1. ZrCrCN [P3m1]: DFT (LDA) calculated band gap 0.00 eV
2. Ga5P2As2Sb [Cm], Fe substituting for Ga (next to 3 P and 1 Sb), 1 in 15: DFT-PBEsol (remark: doubtful: the moment doesn't fit the electron count, so bands are partly filled on this k-mesh) net spin moment of the cell 3.999 μB, largest spin moment on one atom 2.914 μB
3. HfZr3O8 [Pmm2]: DFT-r2SCAN calculated widest gap near the Fermi level 4.688 eV, calculated gap between filled and empty levels 4.688 eV
4. YAl$_{2}$Ge$_{2}$ [P-3m1], silicon on the germanium site, 1/12 substitution: revTPSS density of states within about 0.4 eV of the Fermi level 0.306 states/eV per atom